First-principles data

formula & symmetry & theory & volume per atom [A^3/atom] \\
\hline
Mg$_2$C$_3$ & #12 & rev-vdW-DF2 & 10.8 \\